crystal & symmetry & system & functional & remark & result \\
\hline
LaTaO$_4$ & Pbca, no. 61 & +2.4% (001) biaxial strain & HSE06 & - & theoretical band gap 4.40 eV \\
Sc$_2$OsNi & P4/mmm, no. 123 & - & PET-OMat-S (machine-learned potential) & - & formation energy -0.48 eV/atom \\
NbRuCoAl & Pmmm, no. 47 & - & PET-OMat-S (machine-learned potential) & without LO-TO splitting & highest zone-center phonon frequency 348 cm-1 \\
CaH$_2$F$_4$ & Fddd, no. 70 & - & r²SCAN & - & mean electron effective mass 0.58 m_e \\
Zr$_2$CoPtSi$_2$ & C2/m, no. 12 & - & r²SCAN & - & density of states within about 0.2 eV of the Fermi level 0.460 states/eV per atom; shear modulus (Hill average) 113.9 GPa; Young's modulus (Hill average) 285.1 GPa; Poisson's ratio (Hill average) 0.252; longitudinal speed of sound in a polycrystal 6.256 km/s; transverse speed of sound in a polycrystal 3.602 km/s \\
La$_3$TaSe$_7$ & Cmcm, no. 63 & - & SevenNet-l3i5 (machine-learned potential) & without LO-TO splitting & highest zone-center phonon frequency 243 cm-1 \\
Sr$_5$N$_2$Se$_2$ & C2/m, no. 12 & +1.5% (001) biaxial strain & GGA-PBEsol & - & mean electron effective mass 0.23 m_e \\
AgCuCoSn & Pmmm & +1.5% shear strain between [010] and [100] & r²SCAN & - & theoretical band gap 0.00 eV \\
ordered Mg$_3$Si$_{0.5}$Ge$_{1.5}$ & Amm2, no. 38 & - & r²SCAN & - & volume 19.5 Å³/atom \\
Ta$_2$MoOs & Fm-3m, no. 225 & +4.5% (111) biaxial strain & r²SCAN & - & lattice constant a 6.508 Å; density 15.68 g/cm³; mean distance to the nearest neighbour 2.668 Å; shortest distance from Os to its first shell of neighbours 2.678 Å; longest distance from Os to its first shell of neighbours 2.863 Å; strain normal to the (111) plane -3.358 % \\
Cu$_3$AuAg$_6$ & C2, no. 5 & - & r²SCAN & - & lattice constant a 4.850 Å; lattice constant b 14.12 Å; lattice constant c 4.847 Å; density 10.94 g/cm³; mean distance to the nearest neighbour 2.744 Å; β of the conventional cell 108.9 ° \\
MgNbCo$_2$ & Fm-3m, no. 225 & - & PET-OMat-S (machine-learned potential) & - & volume 13.8 Å³/atom \\
Fe$_4$Ag$_3$Pt$_2$ & Imm2, no. 44 & - & r²SCAN & - & net magnetic moment 1.43 μB/atom \\
PdCo$_2$AsTe & P2$_1$/m, no. 11 & - & SevenNet-0 (machine-learned potential) & - & volume 17.3 Å³/atom \\
HfOs4Zn2Ge & P4/mmm & - & GGA-PBEsol & - & bulk modulus 248 GPa \\
CaN$_{2}$Sn & P4/nmm & - & GGA-PBEsol & - & lowest optical phonon at the zone centre (negative if imaginary) 48.55 cm⁻¹; onset of strong absorption (10 per μm) 2.246 eV; reflectance at 589 nm 26.02 %; refractive index at 589 nm 3.038; extinction coefficient at 589 nm 0.346; refractive index at 193 nm 2.311 \\